{"compound": "Ga₄C₃", "space_group": "R3̄m", "system": "-0.8% equibiaxial strain in (0001)", "method": "HISS", "calculated band gap [eV]": 1.46}